Simulation summary

DFT-PBEsol predicts that Se on O's site in α-Al2O3 in R-3c (charge +4, Se relaxed off the site, like an interstitial beside a vacancy) has a distance from Se to O (the nearest O among the neighbors of Se and of its starting site) of 1.77 Å, a stretching force constant between Se and O (the nearest O among the neighbors of Se and of its starting site) of 20.1 eV/Å², a distance from Se to O (the 2nd nearest O among the neighbors of Se and of its starting site) of 1.78 Å, a stretching force constant between Se and O (the 2nd nearest O among the neighbors of Se and of its starting site) of 18.8 eV/Å², a distance from Se to Al (the nearest Al among the neighbors of Se and of its starting site) of 2.47 Å and a stretching force constant between Se and Al (the nearest Al among the neighbors of Se and of its starting site) of 5.5 eV/Å².